## single Na atom on suspended single-layer 1T-PtSe2 with one V_Se in the top face
r2SCAN+rVV10 results
remark: not checked against measurements
penetration barrier from above, relative to the landing site: 2.92 eV
permeation barrier through the sheet from the lower side, relative to the adsorption site where the atom lands: 2.60 eV

## amorphous oxide of In and Ga in the atomic ratio 1:1, Ga atom (bonded to 4 O at 1.80 to 1.91 Å) (the higher in coupling of 2 such), pristine, quenched model 1
r²SCAN results
remark: such values missed their lab check; a learned potential made the glass
C_Q(⁷¹Ga): -16.9 MHz
EFG asymmetry parameter η: 0.50

## Rh(110) with one top-layer Rh atom replaced by W
RPBE on rescaled rev-vdW-DF2 geometries results
remark: the same calculation in rev-vdW-DF2 missed its lab check on pure metals
W_Rh defect formation energy with chemical potentials from solid W and solid Rh: -0.32 eV
segregation energy ΔE_seg referenced to a like site 5.2 Å beneath the surface (negative values favour this site): 0.76 eV

## HCN* → CH* + N* on Co(0001)
optB88-vdW//rev-vdW-DF2 results
remark: the same calculation in rev-vdW-DF2 missed its lab check
intrinsic activation energy of the surface step, from the adsorbed reactant: 1.20 eV
energy of the activated complex relative to the reactant in the gas phase: -0.55 eV

## Li2AuGa in F-43m, #216, r2SCAN-relaxed structure
LAK + Boltzmann transport with a constant mean free path results
remark: not checked against measurements
orbital MR (B ⊥ I, Bλ = 100 T nm, three-axis average): 0.37 %
orbital MR (B ⊥ I, Bλ = 1000 T nm, three-axis average): 15 %
orbital Δρ∥/ρ0 averaged over three axes at Bℓ = 100 T·nm: 0.29 %
orbital Δρ∥/ρ0 averaged over three axes at Bℓ = 1000 T·nm: 9.0 %

## nitrogen vacancy in a stack of a-HfO2 between two TaN(001) electrodes, electrode site coordinated to 6 Ta, 4.5 Å in from interface 1, density per area 8.0×10¹³ cm⁻²
r²SCAN results
remark: one site in one model
shortest cross-vacancy Ta-Ta distance: 2.84 Å

## Ti2N in P4_2/mnm, #136, Ge diffusion by exchange with a vacancy, occupying the Ti lattice site, associated with a missing Ti atom
r²SCAN results
remark: not checked against measurements; activation energies built on it missed their lab check
energy barrier for migration parallel to [001]: 2.85 eV
upper limit on the migration energy for diffusion in all three dimensions: 3.22 eV
highest transition-state energy among the impurity hops, referenced to the ground-state impurity–vacancy complex: 1.25 eV

## atomic Br adsorbed on Si-terminated ZrSi2(021) (axes c < a < b)
rev-vdW-DF2 results
shortest Br-Si distance (adsorbate Br, surface Si): 2.37 Å
shortest Br-Zr distance (adsorbate Br, surface Zr): 2.83 Å

## H in place of one Ni atom 4.2 Å below the Al/Ni-terminated NiAl(110) surface, H sits at the side of the vacancy, whose formation is included
BEEF-vdW on rescaled rev-vdW-DF2 geometries results
remark: the same calculation in rev-vdW-DF2 missed its lab check on pure metals
substitution energy (H taken from gaseous ½ H2, Ni returned to ferromagnetic solid Ni): 1.72 eV

## F-terminated m-ZrO2(-111) (18.0 F nm⁻²), ligand transfer F* + GaCl3 → Cl* + GaFCl2, which hands Cl to a top Zr atom (originally bonded to 5 F and 3 O), 1.33 nm² surface cell
transition-state theory on RPBE//r2SCAN+rVV10 results
remark: r2SCAN+rVV10 missed its lab check on barriers; a higher saddle may lie on the way; a lower path may exist; other bonds change too; the barrier may be largely the molecule's release from another site; the products lie above the transition state; the starting site has a lower form; the surface is metastable, as it has a lower form
common logarithm of the reaction frequency per free site in s⁻¹ at 150 °C, gas supplied at 1 Torr: -14.5
common logarithm of the reaction frequency per free site in s⁻¹ at 250 °C, gas supplied at 1 Torr: -11.6
common logarithm of the reaction frequency per free site in s⁻¹ at 350 °C, gas supplied at 1 Torr: -9.6

## doubly H-occupied O vacancy in amorphous indium gallium oxide (In/Ga = 3/1)
DD-PBE0 results
remark: a learned potential made the glass; not checked against measurements
standard deviation over sites of the Fermi level at which charge states +2 and 0 have equal formation energy: 0.16 eV
standard deviation over sites of the transition level ε(+2/0), including any exothermic hop at each charge: 0.14 eV

## polar orthorhombic HfO2 (space group 29) with a cation-site Sn fraction of 3.12%, fully relaxed, one Hf31SnO64 SQS, uniform shift-across (SA) switching path through Pbcm, O passing through the cation planes
LDA results
remark: not checked against measurements
activation barrier for ferroelectric switching: 165.4 meV per formula unit
energy of the switched state relative to the initial state, with the dopant sites unchanged: 0.1 meV per formula unit
Ps = ΔP/2 along the c axis: 68.0 μC/cm²

## the gas-phase dissociation WO2(OH)2⁻ → WO2(OH)⁻ + OH
ωB97M-V//ωB97X-D3(BJ) results
remark: not checked against measurements
energy change on dissociation at 0 K: 3.99 eV

## reaction Mo((CH3)3CN)* → Mo(CH3C(CH2)(CH3)N)* + H* on Mo/Si-terminated tetragonal MoSi2(110)
RPBE//rev-vdW-DF2 results
remark: the barrier may be too low, as DFT didn't follow the whole path
intrinsic activation energy of the surface step, from the adsorbed reactant: 1.32 eV

## gas-phase dissociation SbH2(iPr) → SbH(iPr) + H
PBE0-D3(BJ)//ωB97X-D3(BJ) results
remark: not checked against measurements
dissociation energy at 0 K: 2.71 eV

## a-In–Ga–Zn–O with cation ratio In:Ga:Zn = 1:3:6, O atom (bonded to 1 In and 2 Zn; 3.71 Å from the defect) at interstitial H (charge +1; as a hydroxyl; nearest metals Ga at 2.4 Å, Zn at 2.6 Å, Zn at 2.7 Å, Zn at 2.8 Å and Ga at 3.2 Å)
LAK on r2SCAN geometries results
remark: such values missed their lab check; a learned potential made the glass
NQCC C_Q for ¹⁷O: 3.65 MHz

## a-InGaZnO4 (cooling rate 270 K/ps), O atom (bonded to 2 In, 1 Ga and 1 Zn; to 2 In and 1 Ga without the defect; 3.86 Å from the defect) at an O vacancy holding two H (charge +2; as one H on metal and a hydroxyl; the missing O was bonded to 3 Zn; nearest metals Zn at 1.8 Å, Zn at 2.2 Å, Zn at 2.5 Å, Zn at 3.2 Å and In at 3.7 Å)
HSE06 on r2SCAN geometries results
remark: such values missed their lab check; a learned potential made the glass
NQCC C_Q for ¹⁷O: -2.04 MHz

## WF6 adsorbed on AlN(0001), with NH2 on three in four of the top Al atoms and NH3 on the rest, coverage 1.00 per nm², intact
r2SCAN+rVV10 results
remark: not checked against measurements; the gap nearly closes, so it's sensitive to the cell and method; the slab has an unscreened polarization field
Ead (negative values indicate attraction to the surface): -0.34 eV

## Hf(MeCp)2Me(OMe) adsorbed on hydroxylated monoclinic HfO2(-111), with 2.3 terminal OH and 2.3 bridging OH per nm², coverage 0.76 per nm², intact
r2SCAN+rVV10 results
remark: not checked against measurements
Ead (negative values indicate attraction to the surface): -1.53 eV

## gaseous MoBr4, name: molybdenum tetrabromide
r2SCAN-D4//ωB97X-D3(BJ) results
remark: not checked against measurements
VIE: 8.25 eV
AIE: 8.23 eV
EA_v: 1.93 eV
electron affinity (adiabatic): 2.62 eV
first VDE of the corresponding monoanion: 3.12 eV

## B11 TiAu in P4/nmm, r2SCAN structure
r²SCAN results
⟨vF⟩: 4.74 ×10⁵ m/s

## molybdenite (MoS2) in P6_3/mmc, #194, F-H pair (F_{S}–H_{i}), 2H polytype, at the measured lattice, charge 0, Cs symmetry, local vibrational mode: the 3rd highest of 3, a bend or wag of H across its bonds to Mo and F
r²SCAN results
deuterium isotopic shift Δν in the harmonic approximation (D substituted for the defect H): -159.6 cm⁻¹
H/D wavenumber ratio in the harmonic approximation on deuteration of the defect: 1.317

## gas-phase reaction MoO2Br2 + SiH3OSiOSiH3 → MoO2(SiBr(OSiH3)2)Br, second reactant: a molecular model of a twofold Si, which is a silylene; surface modeled: silica
ωB97M-V//ωB97X-D3(BJ) results
remark: not checked against measurements; a species has a lower, rearranged form
H(products) − H(reactants) at 298 K: -117.5 kJ mol⁻¹
reaction free energy ΔG at 100 °C and 1 bar: -51.9 kJ mol⁻¹
reaction free energy ΔG at 200 °C and 1 bar: -32.7 kJ mol⁻¹
reaction free energy ΔG at 300 °C and 1 bar: -13.4 kJ mol⁻¹
reaction free energy ΔG at 400 °C and 1 bar: 5.9 kJ mol⁻¹

## wurtzite GaN in P63mc, Ge on N's site, charge 0, spin 1/2, about C1 symmetry, nucleus: Ga with 3 N at 1.91 to 1.93 Å and 1 Ge at 2.33 Å, 2.33 Å from the atom with the most spin
PBEsol on HSE06 geometries results
remark: the isotropic part lacks core polarization
isotropic hyperfine parameter a(⁶⁹Ga): 197 MHz
anisotropic part (A∥ − a_iso)/2 of the ⁶⁹Ga hyperfine interaction: 55.6 MHz